Task: estimate the LDA result for α-sodium aluminum dioxide ((0001)-plane biaxial strain: +2.4%).
Answer: mh* (harmonic average over directions) 2.092 mₑ

Q: What does PBE give for Ga3InO6 (space group No. 8) (remark: doubtful)?
A: The mh* (harmonic average over directions) is 0.636 mₑ.

Q: What does r2SCAN+D3(BJ) give for VGaRb4F12 (space group No. 164) (uniaxial strain ε = +1.5% along [0001]) (remark: doubtful)?
A: The mh* (harmonic average over directions) is 6.335 mₑ.

Q: What does PBE give for Al2YLaO6 (space group No. 155) ((0001)-plane biaxial strain: -1.5%)?
A: The mh* (harmonic average over directions) is 1.662 mₑ, the strain energy per atom is 7.231 meV/atom and the avg. in-plane stress (+ = tension) is -7.001 GPa.

Q: What does PBE give for InGa2N3 (space group P63mc)?
A: The mh* (harmonic average over directions) is 0.230 mₑ.

Task: estimate the mBJ result for B3N2P (space group Imm2) (+0.8% uniaxial strain along [100]) (remark: doubtful).
Answer: mh* (harmonic average over directions) 0.446 mₑ

Q: What does PBE give for CrInNa2O4 (space group No. 12)?
A: The mh* (harmonic average over directions) is 3.384 mₑ and the maximum atom-resolved spin moment is 2.845 μB.

Q: What does LDA give for lithium indate (space group No. 194) (remark: doubtful)?
A: The mh* (harmonic average over directions) is 1.732 mₑ.

Task: estimate the GFN1-xTB (tight binding) result for a sheet of platinum(IV) selenide (+0.5% in-plane uniaxial strain perpendicular to the shortest lattice vector).
Answer: mh* (harmonic average over directions) 2.070 mₑ, strain energy per atom 0.145 meV/atom and uniaxial membrane stress (negative in compression) 0.233 N/m

Task: estimate the PBEsol result for CuInW2O8 (space group C2/c) (-1.2% biaxial strain in the (100) plane).
Answer: mh* (harmonic average over directions) 1.533 mₑ, strain energy per atom 2.431 meV/atom and avg. in-plane stress (+ = tension) -2.581 GPa

Q: What does PBEsol give for Al2GaScN4 (space group No. 111)?
A: The mh* (harmonic average over directions) is 2.646 mₑ, the VRH shear modulus G is 76.94 GPa, the modulus of elasticity (Hill average) is 202.0 GPa, the elastic modulus C11 is 238.2 GPa and the elastic modulus C12 is 147.9 GPa.

Task: estimate the PBEsol result for Te2SnO6 (space group No. 14) (remark: doubtful).
Answer: mh* (harmonic average over directions) 2.829 mₑ

Task: estimate the PBE result for Mg5S4Se (space group No. 160).
Answer: mh* (harmonic average over directions) 0.713 mₑ

Task: estimate the r2SCAN result for a sheet of WMoS3Se (+0.8% uniaxial strain in its plane, at right angles to a shortest lattice vector).
Answer: mh* (harmonic average over directions) 2.469 mₑ, strain energy per atom 0.708 meV/atom and uniaxial membrane stress (negative in compression) 1.033 N/m

Q: What does PBEsol give for Mg4GeSiO8 (space group P3m1) (+0.8% uniaxial strain along [0001])?
A: The mh* (harmonic average over directions) is 3.663 mₑ, the strain energy per atom is 0.589 meV/atom and the uniaxial stress (+ tensile, − compressive) is 2.395 GPa.

Task: estimate the PBEsol result for Al2MnTe4 (space group No. 42) ((001)-plane biaxial strain: -0.8%) (remark: doubtful).
Answer: mh* (harmonic average over directions) 0.339 mₑ